{"formula": "trigonal MgI2(0001)/tetragonal La2O2Te(101) interface", "xc": "r2SCAN+rVV10 with HSE06 band edges", "valence-band offset (film minus the substrate) [eV]": -3.46, "conduction-band offset (film minus the substrate) [eV]": -1.94}